Within PBE, Zn3Cr2Li3 [P4mm] ((001) biaxial strain, ε = +0.5%) is found to have an atomic volume of 15.9 Å3/atom.

CoRuTaTi [P4mm] ((110) biaxial strain, ε = +2%) was studied in PBE, where its atomic volume equals 15.0 Å3/atom.